Simulation summary

Calculations on Ni2FeAl (space group Fm-3m) with r²SCAN yield a density ρ of 7.17 g cm⁻³, a formation energy with respect to competing phases of 48 meV atom⁻¹, a cohesive energy (E_coh) of 4.74 eV/atom and a total DOS at the Fermi energy of 0.96 per eV per atom. Calculations on double perovskite lanthanum magnesium titanate with r²SCAN yield a ΔE_f of -3.6 eV/atom. Calculations on CaCuF4 (space group I4/mcm) with r2SCAN+U yield a shear elastic modulus of 38 GPa and a modulus of elasticity of 100 GPa. With OFR2, we obtain for Mn2Si (space group I4/mmm) a density ρ of 7.32 g cm⁻³ and a total DOS at the Fermi energy of 0.63 per eV per atom. In experiments on Mn2Si (phase not stated), the density is 6.2 g/cm³ (288 K).